According to LAK + Boltzmann transport, Os2Al3-type Os2Al3(110) with a flat, clean surface (primitive surface cell) (remark: the same calculation in r2SCAN missed its lab check on pure metals) has a diffuseness 1 - p of electron scattering (share of drift momentum lost, 0 if specular) of 0.299, an added resistivity times thickness per surface of a thick film (averaged over current directions) of 17.23 μΩ cm nm, an added resistivity times thickness per surface of a thick film (current along [1-10]) of 10.58 μΩ cm nm, an added resistivity times thickness per surface of a thick film (current along [001]) of 23.88 μΩ cm nm, a diffuseness 1 - p of electron scattering (share of drift momentum lost, 0 if specular) (before relaxation) of 0.253 and an added resistivity times thickness per surface of a thick film (if it were fully diffuse) of 57.73 μΩ cm nm. According to LAK + Boltzmann transport, L12 Al3Li(111) under a thin melt-quenched Al2O3 layer (layer atom density 50 per nm², sample mean (N = 2), simulation cell area 111 Å²) (remark: the same calculation in r2SCAN missed its lab check on pure metals; a learned potential made the layer) has a diffuseness 1 - p of electron scattering (share of drift momentum lost, 0 if specular) of 0.886 and an added resistivity times thickness per surface of a thick film of 13.07 μΩ cm nm. At the r²SCAN + Boltzmann transport level, hcp Ru(11-20) under a thin melt-quenched SiO2 layer (layer of 38 atoms per nm², mean of 2 samples, 80 Å² surface cell) (remark: this method missed its lab check; a learned potential made the layer) shows a diffuseness 1 - p of electron scattering (share of drift momentum lost, 0 if specular) of 0.823, an added resistivity times thickness per surface of a thick film (averaged over current directions) of 6.34 μΩ cm nm, an added resistivity times thickness per surface of a thick film (current along [0001]) of 3.41 μΩ cm nm and an added resistivity times thickness per surface of a thick film (current along [1-100]) of 9.26 μΩ cm nm. At the LAK + Boltzmann transport level, fcc Al(111) roughened by a half-monolayer strip of its own atoms between two straight steps (terraces ~14.7 Å wide, 83 Å² lateral cell) (remark: the same calculation in r2SCAN missed its lab check) shows a diffuseness 1 - p of electron scattering (share of drift momentum lost, 0 if specular) of 0.649, an added resistivity times thickness per surface of a thick film (averaged over current directions) of 6.28 μΩ cm nm, an added resistivity times thickness per surface of a thick film (current along [10-1], parallel to the steps) of 4.87 μΩ cm nm and an added resistivity times thickness per surface of a thick film (current along [1-21], across the steps) of 7.68 μΩ cm nm.